Calculated properties

With HSE06, we obtain for stillwellite-type BBaO5P a theoretical smallest direct gap of 7.60 eV. Calculations on As3W2 (C2/m) with r²SCAN yield a volumetric mass density of 11.26 g/cm3, an energy above the convex hull of competing phases of -40 meV per atom, an E_coh per atom of 5.01 eV per atom and a DOS(E_F) of 0.33 per eV per atom. Calculations on HfNbO4 (I41md) with HSE06 yield a theoretical smallest direct gap of 1.53 eV and a theoretical energy gap including spin-orbit interaction of 1.52 eV. Calculations on CHf2Sn MAX phase (P63/mmc) with Ziman's formula (on r²SCAN's electron-phonon coupling, with PBEsol's spin-orbit correction) yield a phonon-limited TCR at room temperature (r2SCAN, including any SOC correction) of 0.379 % per K. Calculations on GaGePt (Pnma) with r²SCAN yield an energy width of the hyperbolic regime of 0.00 eV, a chroma of 3, a L* value of 83, a redness (a*) of 1, a b* value of 3 and a smallest principal value of ħω_p of 4.43 eV. Calculations on AgAl2CuTe4 (I-4) with an optimally tuned hybrid (PBE-based) yield a tuned short-range exact-exchange admixture of 34.1 % and a quadratic spread of the Wannier function used to tune the functional of 3.15 Å². When LiNbO3 (R3c) is measured, the formation enthalpy is -1338 kJ/mol. Calculations on ilmenite-type LiNbO3 with HSE06 yield an E_form of -2.6 eV per atom. Calculations on O8SnTi3 (P2/m) with HSE06, of the electrons alone, at long wavelengths yield a Δn of 0.228 and a refractive index of 2.313. With r²SCAN, we obtain for AgCu7 (P4/mmm) (spin-orbit: if heavy) a r2SCAN logarithmically averaged phonon energy ħω_log, with the spin-orbit coupling correction if any of 15.9 meV and a λ × mean-squared phonon energy of 51 meV². With r²SCANh, we obtain for B6CdO18SnSr6 (R-3) a static ε_r of 11. Calculations on AsSe4Y5 (Immm) with r²SCAN+rVV10 yield a volume of 24 Å³ per atom. Calculations on a (11-26) slab of CoS6Ti3 (R-3) with r²SCAN yield a surface formation energy of 0.5 J m⁻².